First-principles data

[PET-OMat-S (machine-learned potential)] Ga2Co7La3 (space group #12), Si on the Ga site (SiGa), substituted fraction x = 1/6: substitution energy = -0.74 eV
[PET-OMat-S (machine-learned potential)] Co5RhMo2 (space group #38), Nb on the Mo site (NbMo) (site 1 of 2), substituted fraction x = 1/8: substitution energy = -0.54 eV
[PBEsol] BN (space group F-43m), Ga substituting for B, 1 in 27: substitution energy = 4.82 eV
[HSE06] NbLiO2 (space group #194), Mg on the Li site (MgLi), substituted fraction x = 1/8 (remark: doubtful: it includes the strain energy of another functional's geometry): substitution energy = 1.95 eV
[HSE06] InAg2BSe4 (space group #82), Ga on the In site (GaIn), substituted fraction x = 1/4: substitution energy = -0.10 eV
[PBEsol] SnPtLaLi (space group #216), Ir on the Pt site (IrPt), substituted fraction x = 1/8: substitution energy = 1.27 eV
[r2SCAN] NiCoSi4 (space group #59), Al on the Co site (AlCo), substituted fraction x = 1/4: substitution energy = 3.96 eV
[SCAN+rVV10] HfZr2Ti5N4 (space group Pmm2), Nb substituting for Ti (site 4 of 4), 1 in 15 (remark: doubtful: it includes the strain energy of another functional's geometry): substitution energy = 0.61 eV
[r2SCAN] NaO4I (space group #15), Li on the Na site (LiNa), substituted fraction x = 1/4: substitution energy = 0.30 eV
[r²SCAN+SOC] GaCu8Y3 (space group #8), Sc on the Y site (ScY) (next to 12 Cu, 1 Ga and 3 Y), substituted fraction x = 1/9 (remark: doubtful: it includes the strain energy of another functional's geometry): substitution energy = -0.04 eV
[optB88-vdW] AuMg3 (space group #157), Ag on the Au site (AgAu), substituted fraction x = 1/18 (remark: doubtful: it includes the strain energy of another functional's geometry): substitution energy = 1.14 eV
[r²SCAN+SOC] IrMo3 (space group #223), In on the Ir site (InIr), substituted fraction x = 1/8: substitution energy = 1.21 eV
[HSE06] ordered W0.5Mo2.5Al (space group #115), Ti on the W site (TiW), substituted fraction x = 1/4: substitution energy = -0.70 eV
[r2SCAN] NbVCo2Ge2 (space group Pm), Fe substituting for Co (site 1 of 8), 1 in 16: substitution energy = 1.20 eV
[MS-B86bl] Bi4STe5 (space group P1), Sb substituting for Te (site 5 of 5), 1 in 15 (remark: doubtful: it includes the strain energy of another functional's geometry): substitution energy = 1.04 eV
[N12] Sr5Ge3 (space group #140), Sb on the Ge site (SbGe) (9-fold site), substituted fraction x = 1/12 (remark: doubtful: it includes the strain energy of another functional's geometry): substitution energy = -0.90 eV
[HSE06] In2Al2As3Sb (space group P3m1), Bi substituting for Sb, 1 in 4: substitution energy = 0.58 eV
[SevenNet-0 (machine-learned potential)] LaAuZn2Si (space group C2), Sb substituting for Si, 1 in 5: substitution energy = 0.00 eV
[PET-OMAD-S (machine-learned potential)] wurtzite-stannite Cu2MgSiS4, Cd on the Cu site (CdCu), substituted fraction x = 1/8: substitution energy = 0.26 eV
[PBEsol] L12 Pd3V, Ag on the vanadium site (Ag_V), substituted fraction x = 1/8 (remark: doubtful): substitution energy = -0.01 eV
[AM05] SrIr2Ge2 (space group I4/mmm), Ru substituting for Ir, 1 in 10 (remark: doubtful: it includes the strain energy of another functional's geometry): substitution energy = 0.22 eV
[SG4] ordered Ge0.875Si0.125 (space group #6), P on the Ge site (PGe) (site 7 of 7), substituted fraction x = 1/28 (remark: doubtful: it includes the strain energy of another functional's geometry): substitution energy = 0.39 eV
[rMS-RPBEl] InCuSi2O6 (space group #146), Sb on the Si site (SbSi) (site 1 of 2), substituted fraction x = 1/8 (remark: doubtful: it includes the strain energy of another functional's geometry): substitution energy = 5.24 eV
[SOGGA] Al3CuLa3Si2 (space group #157), Ga on the Si site (GaSi), substituted fraction x = 1/6: substitution energy = 0.38 eV
[SCAN+rVV10] CoPt3Ni2Si6 (space group P4mm), Fe substituting for Ni (site 1 of 2), 1 in 8 (remark: doubtful: it includes the strain energy of another functional's geometry): substitution energy = 0.49 eV
[optPBE-vdW] PdRh2Nb (space group #123), Zn on the Pd site (ZnPd), substituted fraction x = 1/8: substitution energy = -0.15 eV
[optPBE-vdW] Hf2CN (space group #141), S on the N site (SN), substituted fraction x = 1/8 (remark: doubtful: it includes the strain energy of another functional's geometry): substitution energy = 2.34 eV
[optB86b-vdW] β-InSe, Al on the Se site (AlSe), substituted fraction x = 1/16 (remark: doubtful: it includes the strain energy of another functional's geometry): substitution energy = 3.03 eV
[r²SCAN+D3(BJ)+SOC] ScIBr (space group #11), S on the Br site (SBr), substituted fraction x = 1/8 (remark: doubtful: it includes the strain energy of another functional's geometry): substitution energy = -0.92 eV
[r2SCAN] Al4Ni2NbTa (space group #8), W on the Ta site (WTa), substituted fraction x = 1/4: substitution energy = 0.37 eV
[PET-OMat-S (machine-learned potential)] In5Ti2 (space group #127), vanadium on the Ti site, substituted fraction x = 1/8: substitution energy = 0.90 eV
[SevenNet-0 (machine-learned potential)] Cu4Ni2Ca (space group #139), Al on the Ni site (AlNi), substituted fraction x = 1/8: substitution energy = -1.13 eV